DFT results

With r2SCAN, we obtain for Fe₁₁Ni₉Si₁₂ [Amm2, #38] a magnetic moment per atom of 0.00 μB/atom.
With r2SCAN, we obtain for CaMnHf₂Se₆ [Cmc2₁, #36] an E_f of -1.49 eV/atom.
Calculations on spinel manganese orthotitanate [Fd3̄m, #227] with r2SCAN+U yield an E_f of -2.56 eV/atom. In the lab, Mn2TiO4 (tetragonal, P4122) shows a formation enthalpy of -1750 kJ/mol (298 K).
Calculations on AgCu₂Se₂ [Pmma, #51] with r2SCAN+rVV10 yield a mean atomic volume of 18.6 Å^3/atom.
With r2SCAN, we obtain for Mo₂Mn₄Zn₃Al₂B₂ [Cmmm, #65] a shear elastic modulus of 82 GPa and a Young's modulus of elasticity of 204 GPa.
Calculations on GeSiS [P4/mmm, #123] with r2SCAN+rVV10 yield a mass per unit volume of 2.81 g/cm³, an E_hull (compound itself excluded from the hull) of 128 meV atom⁻¹ and a cohesive energy Ec of 4.23 eV/atom.
Calculations on Ba₃Pb₂Sn₂Ge₂ [P1̄, #2] with r2SCAN+rVV10 yield a shear elastic modulus of 23 GPa and a Young's modulus of elasticity of 58 GPa.
Calculations on FeCoAl3 [I4mm] with r2SCAN yield an E_f of -0.33 eV/atom.